Calculated properties

According to HSE06 hybrid DFT, F_O in baddeleyite (zirconium dioxide) (charge 0, spin 1/2, on the O site with 3 Zr at a mean 2.09 Å, about C1 symmetry, nucleus: Zr with 7 O at 2.06 to 2.25 Å, 3.41 Å from the atom with the most spin) (remark: hardly checked against measurements for such a metal; much of the isotropic part may be the PAW potential's error; the isotropic part is numerically unsure by about 3 MHz; the orbital term is left out, and may be large; the isotropic part lacks core polarization) has an A(⁹¹Zr) principal value (smallest in magnitude) of -3.61 MHz, an A(⁹¹Zr) principal value (middle in magnitude) of -6.88 MHz and an A(⁹¹Zr) principal value (largest in magnitude) of -7.25 MHz.